First-principles data

According to rev-vdW-DF2, alpha-titanium tribromide (remark: has imaginary modes; open d shells are described poorly without a U) has a nearest Br–Ti separation of 2.575 Å.